DFT results

Compound, Symmetry, System, Method, Remark, Result
Ir, Fm3̄m, arsenic on the iridium sublattice at the γus configuration for (111) slip by 1/6[112̄], PBEsol on r2SCAN geometries, not checked against measurements, "E_seg at the site nearest the fault plane, negative for binding -0.428 eV"
"Si(100)-(2×1), with one Cl on each dimer atom", -, "removal of one surface atom as SiCl(g), 1.18 nm² cell", r2SCAN+rVV10, not checked against measurements; an upper bound, "minimum removal energy over the sites sampled, any ligands coming from the surface 6.22 eV"
gas-phase reaction [Ga(NEtMe)]2 → 2 Ga(NEtMe), -, -, a collision-limit estimate on PBE0-D3(BJ), not checked against measurements, "maximum possible log10 k∞ at 200 °C, k∞ in s⁻¹ 10.1; maximum possible log10 k∞ at 300 °C, k∞ in s⁻¹ 11.8; maximum possible log10 k∞ at 400 °C, k∞ in s⁻¹ 12.9"
hydroxylated monoclinic HfO₂ (1̄11) facet with 2.3 terminal OH and 2.3 μ-OH groups per nm², -, "surface Hf atom (bonded to 6 O, and to Cl of the adsorbate; 1.6 Å below the adsorbate-free surface's top heavy atom; one of 2 alike) beside intact adsorbed HfCl4, at a coverage of 0.76/nm²", r2SCAN ΔSCF on r2SCAN+rVV10 geometries, "its lab check passed, but had no case like this; partly dissociated, with a bond stretched by over 18%; its calibration, in a metal, may not carry over; at best metastable, as a reacted form is lower; a bond of the surface opens; less sure for a transition metal in a compound", Hf 4f7/2 XPS binding energy referred to the vacuum level of the surface before adsorption and calibrated to a single measured peak 21.51 eV
amorphous InGaZnO4 of low density (5.53 g/cm³), -, H on metal at interstitial H (charge -1), LAK on r2SCAN geometries, "such values missed their lab check, which had only other elements; a learned potential made the glass; some sites include a lasting rearrangement of the glass; most sites probably have a lower form", size of the quadrupole coupling C_Q of ²H (mean over the 6 sites where it's bonded to 2 In) 0.044 MHz; size of the quadrupole coupling C_Q of ²H (mean over the 6 sites where it's bonded to 1 In and 1 Zn) 0.056 MHz; size of the quadrupole coupling C_Q of ²H (mean over the 5 sites where it's bonded to 2 Zn) 0.060 MHz
"As DB with one Al, one Ga and one In back bond near the Al₂O₃/As-terminated In₀.₅Ga₀.₅As(001) interface", -, "1.1 Å into the In0.5Ga0.5As from interface 1, the upper As-terminated (001) face of In0.5Ga0.5As against Al2O3, total charge 0, reaction: among the atoms of As• + HF, a step that breaks F-H and forms As-H", r²SCAN, "one path at one site in one model; a more direct path may be much lower; only H's modes are counted, with one too many at the saddle; not checked against measurements", "zero-point energy contribution to the forward reaction barrier for hydrogen (¹H) -0.116 eV; ZPE correction to Ea,fwd with D in place of H -0.082 eV; ZPE correction to the reverse activation energy (H) -0.073 eV; zero-point contribution to the barrier of the back reaction with deuterium -0.052 eV; ΔE_ZPE (reaction, H) -0.043 eV; difference in zero-point energy between products and reactants, with deuterium -0.030 eV"
amorphous 2:1:1 indium-gallium-zinc oxide, -, "99 O atoms, pristine, quenched model 4", r²SCAN, not checked against measurements; a learned potential made the glass, "rms deviation of per-atom initial-state O 1s shifts from their mean 0.33 eV; most negative deviation of the initial-state oxygen 1s binding energy from its mean -0.67 eV; initial-state EB,max − ⟨EB⟩ for the O 1s level of these atoms 0.82 eV"
"CH₃OH* on Br-precovered Mo(110), 6.2 Br nm⁻²", -, in-plane cell area 1.12 nm², rev-vdW-DF2, -, shortest adsorbate-to-substrate O–Mo bond distance 2.26 Å; d_max(C-H) within the adsorbate 1.10 Å; r(C–O) within the adsorbate 1.45 Å; r(O–H) within the adsorbate 0.98 Å
surface dissociation step CH₂CCHCCH₂* + * → CH₂CCHCCH* + H* on Ni/Si-terminated NiSi(111), -, -, harmonic transition-state theory on r2SCAN+rVV10//rev-vdW-DF2, the same calculation in rev-vdW-DF2 missed its lab check on barriers; the surface itself rearranges, "log10 of the forward rate constant in s⁻¹ at 200 °C 0.3; log10 of the forward rate constant in s⁻¹ at 300 °C 2.5; log10 of the forward rate constant in s⁻¹ at 400 °C 4.0; log10 of the reverse rate constant in s⁻¹ at 300 °C, per site at unit coverages -0.8"
"ionizing electron–YH₂(OH) collision in the gas phase that yields the YH₂ cation, a neutral OH fragment and 2 free electrons", -, -, PBE0-D3(BJ)//ωB97X-D3(BJ), not checked against measurements, thermochemical reaction threshold ΔE(0 K) 11.65 eV
one Ni atom on free-standing monolayer 1H-WS2 with a vacancy of one W and three of its S neighbours (cut from the upper face), -, at the transition state for passing through, r2SCAN+rVV10, -, E_def(sheet) 0.87 eV
I adatom overlayer on Cu(111), -, in-plane cell area 0.9 nm², rev-vdW-DF2, -, Φ(θ = 7.8 nm⁻²) 5.03 eV; average Bader charge per adsorbate at a coverage of 7.8 nm⁻² -0.23 e
atomic Co adsorbed on Si-terminated CoSi2(111) precovered with 2.7 Co per nm², -, in-plane cell area 1.12 nm², RPBE//rev-vdW-DF2, the same calculation in rev-vdW-DF2 missed its lab check on clean surfaces, E_form relative to bulk Co -0.04 eV; shift in adsorption energy vs. the clean surface (positive if weaker) 0.34 eV
cleavage of the Si–O bond by aqueous HF₂⁻ in the SiF₃-OSi(OSiH₃)₃ cluster model of SiO₂, -, "3 extra explicit H2O, [etchant] = 1 M, associative pathway", ωB97M-V/SMD//B3LYP-D4, this method missed its lab check, "electronic energy of the pre-reaction complex with respect to the separated reactants -36.5 kJ/mol; electronic energy change from the separated reactants to the first intermediate (adduct) -111.8 kJ/mol; electronic energy of the second transition state relative to the separated reactants (Si-F forms and H transfer) -93.7 kJ/mol; E_elec rel. to isolated reactants (2nd intermediate, adduct) -128.4 kJ/mol; E_elec(TS3, H transfer) − ΣE_elec(isolated reactants) -129.1 kJ/mol; Eel(INT3, adduct) − Eel(separated reactants) -134.2 kJ/mol"
"hydroxylated anatase TiO2(001), with 4.7 terminal OH per nm²", -, "reacted MoF6 (split into F5MoO (with O from the slab, on Ti) and F (on Ti)), coverage 0.78 per nm²", r2SCAN on r2SCAN+rVV10 geometries, the real surface's full reconstruction is left out; other products may be lower, adsorbate-induced vacuum level shift relative to the adsorbate-free surface -0.13 eV
WAl5, P6322, "(10-11) surface, outer planes as cut: Al/Al/Al/Al at depths of 0.0/0.3/0.6/1.0 Å, number 1 by rising energy of 3 such terminations, which differ deeper down", r2SCAN+rVV10//rev-vdW-DF2, not checked against measurements, workfunction 4.74 eV
nitrogen-on-oxygen substitutional defect in amorphous indium-gallium-zinc oxide (In:Ga:Zn molar ratio of 3:2:1), -, "EF = E_CBM, chemical potentials from ½N₂ and ½O₂, O site with bonds of 1.88 Å to Ga, 1.98 Å to Zn, and 2.36 and 2.58 Å to In before substitution", HSE, "a learned potential made the glass; not checked against measurements, and a related check on crystals missed; a single hole may be bound too weakly; one site in one model", formation energy in charge state 0 4.42 eV
C, Fd3̄m, manganese interstitial defect, r2SCAN with HSE06 band edges, a lower state may be missing; less sure for a partly filled d or f shell; the host's gap may be too narrow, charge-state transition level (0/+) referenced to the VBM 1.92 eV; charge-state transition level (0/+) under the CBM 3.38 eV; charge-state transition level (-/0) referenced to the VBM 3.49 eV; charge-state transition level (-/0) under the CBM 1.81 eV
MgAl2O4 spinel, Fd-3m, Hf on Al's site, DD-RSH-CAM, "spin-orbit coupling matters here, and is left out; less sure for a partly filled d or f shell; a lower state may be missing; the host's gap may be too wide; this method missed its lab check", charge-state transition level (0/+) referenced to the VBM 7.76 eV; charge-state transition level (0/+) under the CBM 1.47 eV; charge-state transition level (-/0) referenced to the VBM 8.46 eV; charge-state transition level (-/0) under the CBM 0.78 eV
a-SiO₂ slab carrying 1.4 free OH per nm² of surface, -, "etch step (*O)SiF3 + HF(g) → *OH + SiF4(g) (HF breaking the last Si-O back bond; once the site has reacted with 2 HF), initial d(Si-F) = 1.56, 1.57, 1.58 Å and d(Si-O) = 1.59 Å at the reacting Si, 1.59 Å bond broken, cell area 1.45 nm²", r2SCAN+rVV10, "one patch of a glass that a learned potential made; one site of one small amorphous model; the surface is metastable, as it has a lower form", newly formed O–H bond distance in the product state 0.96 Å
adsorbate-free W (110) facet, -, "S atom (in C6H5S; bonded to C, and to 3 W of the surface) of reacted PhSH (split into C6H5S (on W) and H (on W)), at a coverage of 0.88/nm²", RPBE ΔSCF on r2SCAN+rVV10 geometries, "its lab check passed, but had no case like this; other products may be lower", "EB(S 2p3/2) (EF = 0, calibrated to one experimental line) 163.07 eV"
fcc Ca, Fm3̄m, -, RPBE + Boltzmann transport with electron-phonon scattering, -, "ρph(295 K) 6.58 uOhm cm; electron mean free path at 295 K, ρλ/ρph 19.0 nm"
4H-SiC, P6₃mc, "calcium replacing carbon, 4H polytype, hexagonal (h) C site, charge -1, 1 unpaired electron, Ca relaxed off the site, no free-carrier scattering, 1e20 defects/cm³, averaged over directions", r2SCAN + T-matrix and Boltzmann transport, "this method missed its lab check on dopants that give free carriers; the defect's scattering is probably a little low; leaves out scattering by the defect's spin or reorientation; rough, as an atom is too loosely held to be harmonic; its structure depends on the supercell's size", phonon thermal conductivity degradation (T = 300 K) 66 %; defect contribution to the thermal resistivity at 300 K 4.6 m K/kW
wurtzite ZnO in which Na replaces 4.17% of the cations and 2.08% of the O sites are left vacant for charge compensation, -, "cell and ions relaxed to zero stress, one Zn₄₆Na₂O₄₇ SQS cell, single ferroelectric domain", GGA-PBEsol, not checked against measurements, "piezoelectric constant e33 1.23 C/m2; piezoelectric constant e31 -0.62 C/m2; piezoelectric constant e15 -0.47 C/m2; e31,f -1.26 C/m2"
α-Al₂O₃, -, "germanium replacing aluminum, charge 0, spin 1/2, about C3 symmetry, nucleus: Ge with 6 O at 1.97 to 2.12 Å, part of the defect and with the most spin", PBEsol on HSE06 geometries, this charge is never the stable one; the isotropic part lacks core polarization, isotropic component of the germanium-73 hyperfine tensor -1468 MHz; ⁷³Ge dipolar hyperfine constant T (A∥ = a_iso + 2T) -0.30 MHz
amorphous 1:4:1 indium-gallium-zinc oxide, -, "In atom (bonded to 6 O; 3.68 Å from the defect) at interstitial H (charge -1; as a hydroxyl; nearest metals Ga at 2.4 Å, Ga at 2.4 Å, Ga at 2.5 Å, In at 2.7 Å and In at 2.9 Å)", r²SCAN, "such values missed their lab check, which had only other elements; a learned potential made the glass; metals trap two of the electrons, and in HSE06 such forms are almost never as stable as charge +1; includes a lasting rearrangement of the glass", ¹¹⁵In NQCC (C_Q) -82 MHz; EFG asymmetry parameter η 0.38
a bilayer of H-MoSTe (S-Mo-Te from the bottom) on MoSe2 midway between AbA BaB and AbA CbC stacking, -, "sites lettered from the bottom, anions in capitals, strained to a common lattice", HSE06-D3(BJ) on r2SCAN+rVV10 geometries, not checked against measurements, electrostatic potential difference (vacuum above minus vacuum below) 1529.5 mV
"polar orthorhombic (Pca21) HfO2 with La on 3.12% of the cation sites, Gd on 3.12% of the cation sites and compensating vacancies on 1.56% of the O sites", -, "stress-free, one quasi-random Hf30LaGdO63 cell, single domain, axis 1 the long one and 3 along the polarization as counted from fluorite", HSE, not checked against measurements, C44 93 GPa; C55 81 GPa; C66 119 GPa
the gas-phase dissociation IrCl3(OH) → IrCl3 + OH, -, -, B2GP-PLYP-D3(BJ)//ωB97X-D3(BJ), not checked against measurements, bond dissociation energy (BDE) at 0 K 2.53 eV
hydrogenated amorphous silicon carbon nitride (SiCN:H) with 39 at.% H (model composition Si₃₆N₂₂C₂₈H₅₄), -, "reaction Si-N + HBr → Si-Br + H-N of one molecule with one Si-N bond, one representative 1.77 Å bond, attacked Si coordinated by 3 N and 1 C, leaving N by 3 Si at 118° and 122° to that bond", r2SCAN+rVV10, "the glass is a bond-switching model; the highest of 2 saddles; rough, as the saddle's unstable mode wasn't resolved", ΔZPE‡ relative to the separated gas molecule and glass host 0.14 eV
N_O defect in a-In-Ga-O (In/Ga = 1/2), -, "site: O, original bonds: O–Ga 1.87 Å, O–Ga 1.88 Å, O–Ga 2.04 Å", HSE, "a learned potential made the glass; not checked against measurements, and a related check on crystals missed; one site in one model", "ΔE for filling V_O with ½N₂ (q = 0 → -1, EF = E_CBM, negative if favorable) -0.79 eV; ΔE for filling V_O with ½N₂ (q = +2 → -1, EF = E_CBM, negative if favorable) -0.51 eV"
H absorbed interstitially just under the Si-terminated PtSi(011) surface, -, "axes b < a < c, 1.3 H atoms/nm², most stable site 2.37 to 4.73 Å deep", BEEF-vdW on rescaled rev-vdW-DF2 geometries, "the same calculation in rev-vdW-DF2 missed its lab check on pure metals; reference state: run without spin, though it may be magnetic", energy relative to the adsorbed state H* 2.15 eV